polar orthorhombic (Pca21) HfO2 with Al on 3.12% of the cation sites and Nb on 3.12% of the cation sites, stress-free, one quasi-random Hf30AlNbO64 cell, single domain, axis 1 the long one and 3 along the polarization as counted from fluorite / DFT (LDA) (remark: not checked against measurements) / piezoelectric constant e33: -1.54 C/m² / piezoelectric constant e31: -1.57 C/m² / piezoelectric constant e32: -1.47 C/m² / piezoelectric constant e15: -0.24 C/m² / piezoelectric constant e24: 0.73 C/m²
polar orthorhombic (Pca21) Hf0.5Zr0.5O2 with Y on 6.25% of the cation sites, Ce on 3.12% of the cation sites and compensating vacancies on 1.56% of the O sites, stress-free, one quasi-random Zr15Hf14Y2CeO63 cell, single domain, axis 1 the long one and 3 along the polarization as counted from fluorite / DFT-HSE06 (remark: not checked against measurements) / piezoelectric constant e33: -1.15 C/m² / piezoelectric constant e31: -1.49 C/m² / piezoelectric constant e32: -1.45 C/m² / piezoelectric constant e15: -0.20 C/m² / piezoelectric constant e24: 0.58 C/m²
orthorhombic Pca2_1 ZrO2:Y (6.25% of cation sites) with compensating vacancies on 1.56% and additional uncompensated vacancies on 3.12% of the O sites, stress-free, one quasi-random Zr30Y2O61 cell, single domain, axis 1 the long one and 3 along the polarization as counted from fluorite / DFT-PBEsol (remark: not checked against measurements) / piezoelectric constant e33: -1.59 C/m² / piezoelectric constant e31: -0.88 C/m² / piezoelectric constant e32: -1.43 C/m² / piezoelectric constant e15: -0.11 C/m² / piezoelectric constant e24: 0.76 C/m²
polar Pca2₁ phase of ZrO2 with 12.5 cat.% Ce, (001) film at -2% biaxial strain, one quasi-random Zr28Ce4O64 cell, single domain, axis 1 the long one and 3 along the polarization as counted from fluorite / r2SCAN+rVV10 (remark: not checked against measurements) / piezoelectric constant e33: -1.08 C/m² / piezoelectric constant e31: -0.57 C/m² / piezoelectric constant e32: -1.87 C/m² / piezoelectric constant e15: 0.04 C/m² / piezoelectric constant e24: 0.85 C/m²
polar Pca2₁ phase of ZrO2 with 6.25 cat.% Ti, (111) film at -3% biaxial strain, one quasi-random Zr30Ti2O64 cell, single domain, axis 1 the long one and 3 along the polarization as counted from fluorite / r2SCAN+rVV10 (remark: not checked against measurements) / piezoelectric constant e33: -2.77 C/m² / piezoelectric constant e31: -1.43 C/m² / piezoelectric constant e32: -2.51 C/m² / piezoelectric constant e15: -0.21 C/m² / piezoelectric constant e24: 0.83 C/m²
polar Pca2₁ phase of HfO2 with 50 cat.% Zr, stress-free, one quasi-random Hf16Zr16O64 cell, single domain, axis 1 the long one and 3 along the polarization as counted from fluorite / DFT-HSE06 (remark: not checked against measurements) / piezoelectric constant e33: -1.35 C/m² / piezoelectric constant e31: -1.92 C/m² / piezoelectric constant e32: -1.59 C/m² / piezoelectric constant e15: -0.31 C/m² / piezoelectric constant e24: 0.59 C/m²
polar orthorhombic (Pca21) ZrO2 with In on 6.25% of the cation sites and Ta on 6.25% of the cation sites, stress-free, one quasi-random Zr28In2Ta2O64 cell, single domain, axis 1 the long one and 3 along the polarization as counted from fluorite / r2SCAN+rVV10 (remark: not checked against measurements) / piezoelectric constant e33: -1.69 C/m² / piezoelectric constant e31: -1.99 C/m² / piezoelectric constant e32: -1.86 C/m² / piezoelectric constant e15: -0.28 C/m² / piezoelectric constant e24: 0.72 C/m²
polar orthorhombic (Pca21) Hf0.5Zr0.5O2 with La on 6.25% of the cation sites, Al on 6.25% of the cation sites and compensating vacancies on 3.12% of the O sites, stress-free, one quasi-random Hf14Zr14La2Al2O62 cell, single domain, axis 1 the long one and 3 along the polarization as counted from fluorite / DFT-r2SCAN (remark: not checked against measurements; the polar phase is strongly distorted) / piezoelectric constant e33: -1.48 C/m² / piezoelectric constant e31: -0.81 C/m² / piezoelectric constant e32: -1.73 C/m² / piezoelectric constant e15: -0.16 C/m² / piezoelectric constant e24: 0.89 C/m²
polar Pca2₁ phase of Hf0.5Zr0.5O2 with 18.8 cat.% Ge, stress-free, one quasi-random Hf13Zr13Ge6O64 cell, single domain, axis 1 the long one and 3 along the polarization as counted from fluorite / DFT (LDA) (remark: not checked against measurements) / piezoelectric constant e33: -1.63 C/m² / piezoelectric constant e31: -2.32 C/m² / piezoelectric constant e32: -2.04 C/m² / piezoelectric constant e15: -0.53 C/m² / piezoelectric constant e24: 1.22 C/m²
wurtzite GaN with Zn on 8.33% of the cation sites and Sn on 8.33% of the cation sites, stress-free, one quasi-random Ga40Zn4Sn4N48 cell, single domain / DFT-r2SCAN (remark: not checked against measurements) / piezoelectric constant e33: 0.85 C/m² / piezoelectric constant e31: -0.45 C/m² / piezoelectric constant e15: -0.30 C/m² / piezoelectric constant e31,f of a clamped film: -0.67 C/m²
Tm-doped polar orthorhombic ZrO2 (Pca2₁) with Tm on 18.8% of cation sites and charge-compensating vacancies on 4.69% of O sites, stress-free, one quasi-random Zr26Tm6O61 cell, single domain, axis 1 the long one and 3 along the polarization as counted from fluorite / DFT-r2SCAN (remark: not checked against measurements; the polar phase is strongly distorted; functionals disagree widely) / piezoelectric constant e33: 0.23 C/m²
polar orthorhombic (Pca21) ZrO2 with Bi on 18.8% of the cation sites and compensating vacancies on 4.69% of the O sites, stress-free, one quasi-random Zr26Bi6O61 cell, single domain, axis 1 the long one and 3 along the polarization as counted from fluorite / DFT-r2SCAN (remark: not checked against measurements; a more distorted form of the stress-free polar phase is lower) / piezoelectric constant e33: -0.92 C/m² / piezoelectric constant e31: -1.99 C/m² / piezoelectric constant e32: -2.06 C/m² / piezoelectric constant e15: -0.39 C/m² / piezoelectric constant e24: 0.38 C/m²
polar orthorhombic (Pca21) Hf0.5Zr0.5O2 with Al on 12.5% of the cation sites and F on 6.25% of the anion sites, stress-free, one quasi-random Hf14Zr14Al4O60F4 cell, single domain, axis 1 the long one and 3 along the polarization as counted from fluorite / DFT-HSE06 (remark: not checked against measurements; a more distorted form of the stress-free polar phase is lower) / piezoelectric constant e33: -2.22 C/m² / piezoelectric constant e31: -3.56 C/m² / piezoelectric constant e32: -1.89 C/m² / piezoelectric constant e15: -0.71 C/m² / piezoelectric constant e24: 0.44 C/m²
polar orthorhombic ZrO2 whose cation sites are 3.12% La and 3.12% Y, with 1.56% of the O sites vacant to compensate, stress-free, one quasi-random Zr30LaYO63 cell, single domain, axis 1 the long one and 3 along the polarization as counted from fluorite / DFT-HSE06 (remark: not checked against measurements) / piezoelectric constant e33: -1.42 C/m² / piezoelectric constant e31: -1.79 C/m² / piezoelectric constant e32: -1.87 C/m² / piezoelectric constant e15: -0.30 C/m² / piezoelectric constant e24: 0.59 C/m²
Zr-doped wurtzite GaN with Zr on 12.5% of cation sites and charge-compensating vacancies on 4.17% of cation sites, stress-free, one quasi-random Ga40Zr6N48 cell, single domain / DFT-r2SCAN (remark: not checked against measurements) / piezoelectric constant e33: 1.42 C/m² / piezoelectric constant e31: -0.36 C/m² / piezoelectric constant e15: -0.24 C/m² / piezoelectric constant e31,f of a clamped film: -0.86 C/m²
wurtzite GaN containing 16.7 at.% indium relative to total cations, stress-free, one quasi-random Ga40In8N48 cell, single domain / DFT-PBEsol (remark: not checked against measurements) / piezoelectric constant e33: 0.84 C/m² / piezoelectric constant e31: -0.46 C/m² / piezoelectric constant e15: -0.32 C/m² / piezoelectric constant e31,f of a clamped film: -0.69 C/m²
polar orthorhombic HfO2 whose cation sites are 12.5% La and 6.25% Ce, with 3.12% of the O sites vacant to compensate, stress-free, one quasi-random Hf26La4Ce2O62 cell, single domain, axis 1 the long one and 3 along the polarization as counted from fluorite / DFT-PBEsol (remark: not checked against measurements; the polar phase is strongly distorted) / piezoelectric constant e33: -0.67 C/m² / piezoelectric constant e31: -0.65 C/m² / piezoelectric constant e32: -0.73 C/m² / piezoelectric constant e15: 0.17 C/m² / piezoelectric constant e24: 0.53 C/m²
polar Pca2₁ phase of Hf0.5Zr0.5O2 with 3.12 cat.% C, stress-free, one quasi-random Zr16Hf15CO64 cell, single domain, axis 1 the long one and 3 along the polarization as counted from fluorite / DFT-r2SCAN (remark: not checked against measurements) / piezoelectric constant e33: -1.04 C/m² / piezoelectric constant e31: -1.70 C/m² / piezoelectric constant e32: -1.44 C/m² / piezoelectric constant e15: -0.29 C/m² / piezoelectric constant e24: 0.54 C/m²
polar orthorhombic (Pca21) Hf0.5Zr0.5O2 with Sr on 3.12% of the cation sites and compensating vacancies on 1.56% of the O sites, (111) film at -3% biaxial strain, one quasi-random Zr16Hf15SrO63 cell, single domain, axis 1 the long one and 3 along the polarization as counted from fluorite / DFT-PBEsol (remark: not checked against measurements) / piezoelectric constant e33: -2.50 C/m² / piezoelectric constant e31: -1.07 C/m² / piezoelectric constant e32: -2.16 C/m² / piezoelectric constant e15: -0.12 C/m² / piezoelectric constant e24: 0.76 C/m²
polar orthorhombic (Pca21) ZrO2 with Se on 1.56% of the anion sites, stress-free, Zr32O63Se cell, single domain, axis 1 the long one and 3 along the polarization as counted from fluorite / DFT-r2SCAN (remark: not checked against measurements) / piezoelectric constant e33: -1.53 C/m² / piezoelectric constant e31: -2.00 C/m² / piezoelectric constant e32: -1.98 C/m² / piezoelectric constant e15: -0.33 C/m² / piezoelectric constant e24: 0.76 C/m²
wurtzite Zn0.67Mg0.33O with La on 8.33% of the cation sites and compensating vacancies on 4.17% of the cation sites, stress-free, one quasi-random Zn26Mg16La4O48 cell, single domain / DFT-HSE06 (remark: not checked against measurements) / piezoelectric constant e33: 1.25 C/m² / piezoelectric constant e31: -0.73 C/m² / piezoelectric constant e15: -0.65 C/m² / piezoelectric constant e31,f of a clamped film: -1.37 C/m²
Lu-doped polar orthorhombic ZrO2 (Pca2₁) with Lu on 12.5% of cation sites and charge-compensating vacancies on 3.12% of O sites, stress-free, one quasi-random Zr28Lu4O62 cell, single domain, axis 1 the long one and 3 along the polarization as counted from fluorite / DFT-PBEsol (remark: not checked against measurements; functionals disagree widely) / piezoelectric constant e33: -0.51 C/m²
polar orthorhombic (Pca21) ZrO2 with La on 6.25% of the cation sites and Ta on 6.25% of the cation sites, stress-free, one quasi-random Zr28La2Ta2O64 cell, single domain, axis 1 the long one and 3 along the polarization as counted from fluorite / DFT-HSE06 (remark: not checked against measurements) / piezoelectric constant e33: -1.59 C/m² / piezoelectric constant e31: -2.40 C/m² / piezoelectric constant e32: -1.78 C/m² / piezoelectric constant e15: -0.37 C/m² / piezoelectric constant e24: 0.67 C/m²
wurtzite GaN with B on 8.33% of the cation sites, (0001) film at +3% biaxial strain, one quasi-random Ga44B4N48 cell, single domain / DFT-r2SCAN (remark: not checked against measurements) / piezoelectric constant e33: 1.03 C/m² / piezoelectric constant e31: -0.05 C/m² / piezoelectric constant e15: 0.01 C/m² / piezoelectric constant e31,f of a clamped film: -0.30 C/m²
Gd-doped polar orthorhombic Hf0.25Zr0.75O2 (Pca2₁) with Gd on 12.5% of cation sites and charge-compensating vacancies on 3.12% of O sites, stress-free, one quasi-random Zr21Hf7Gd4O62 cell, single domain, axis 1 the long one and 3 along the polarization as counted from fluorite / DFT-r2SCAN (remark: not checked against measurements; the polar phase is strongly distorted; a more distorted form of the stress-free polar phase is lower; linear only in small strains; functionals disagree widely) / piezoelectric constant e33: -0.76 C/m²
oxygen-deficient ferroelectric o-phase ZrO2 (Pca2_1), uncompensated, O-site vacancy fraction 3.12%, stress-free, Zr32O62 cell, single domain, axis 1 the long one and 3 along the polarization as counted from fluorite / DFT-HSE06 (remark: not checked against measurements) / piezoelectric constant e33: -1.71 C/m² / piezoelectric constant e31: -1.78 C/m² / piezoelectric constant e32: -1.73 C/m² / piezoelectric constant e15: -0.29 C/m² / piezoelectric constant e24: 0.64 C/m²
wurtzite Al0.75Sc0.25N containing 16.7 at.% yttrium relative to total cations, (0001) film at 0% biaxial strain, one quasi-random Al28Sc12Y8N48 cell, single domain / DFT-PBEsol (remark: not checked against measurements) / piezoelectric constant e33: 2.73 C/m² / piezoelectric constant e31: -0.79 C/m² / piezoelectric constant e15: -0.30 C/m² / piezoelectric constant e31,f of a clamped film: -2.81 C/m²
polar o-phase of ZrO2 (Pca2_1) with Si substituting 3.12% of the cations and 1.56% of the O sites left vacant without charge compensation, stress-free, one quasi-random Zr31SiO63 cell, single domain, axis 1 the long one and 3 along the polarization as counted from fluorite / DFT-HSE06 (remark: not checked against measurements) / piezoelectric constant e33: -1.53 C/m² / piezoelectric constant e31: -1.79 C/m² / piezoelectric constant e32: -1.50 C/m² / piezoelectric constant e15: -0.33 C/m² / piezoelectric constant e24: 0.90 C/m²
wurtzite polymorph of Zn0.67Mg0.33O with S substituting for 2.08 of every 100 anions, stress-free, one quasi-random Zn32Mg16O47S cell, single domain / DFT-PBEsol (remark: not checked against measurements) / piezoelectric constant e33: 1.39 C/m² / piezoelectric constant e31: -0.62 C/m² / piezoelectric constant e15: -0.46 C/m² / piezoelectric constant e31,f of a clamped film: -1.37 C/m²
Ce-doped wurtzite Zn0.67Mg0.33O with Ce on 2.08% of cation sites and charge-compensating vacancies on 2.08% of cation sites, stress-free, one quasi-random Zn30Mg16CeO48 cell, single domain / r2SCAN+rVV10 (remark: not checked against measurements) / piezoelectric constant e33: 1.56 C/m² / piezoelectric constant e31: -0.50 C/m² / piezoelectric constant e15: -0.35 C/m² / piezoelectric constant e31,f of a clamped film: -1.32 C/m²
(Sr, Hf)-codoped w-GaN with Sr on 25% and Hf on 25% of cation sites, stress-free, one quasi-random Ga24Sr12Hf12N48 cell, single domain / DFT-r2SCAN (remark: not checked against measurements) / piezoelectric constant e33: 1.51 C/m² / piezoelectric constant e31: -0.41 C/m² / piezoelectric constant e15: -0.26 C/m² / piezoelectric constant e31,f of a clamped film: -1.27 C/m²
wurtzite GaN with Nd on 8.33% of the cation sites, stress-free, one quasi-random Ga44Nd4N48 cell, single domain / DFT-PBEsol (remark: not checked against measurements) / piezoelectric constant e33: 0.97 C/m² / piezoelectric constant e31: -0.48 C/m² / piezoelectric constant e15: -0.31 C/m² / piezoelectric constant e31,f of a clamped film: -0.79 C/m²